Calculated properties

AlAgRbF$_{6}$ (C2, no. 5) (lattice fixed to that of RbAgGaF$_{6}$) was studied in HSE, where its computed band gap equals 0.00 eV. FeSr$_{2}$O$_{2}$F$_{2}$ (I4/mmm, no. 139) was studied in PET-OMat-S (machine-learned potential), where its lowest optical phonon at the zone centre (negative if imaginary) equals 116.6 cm⁻¹.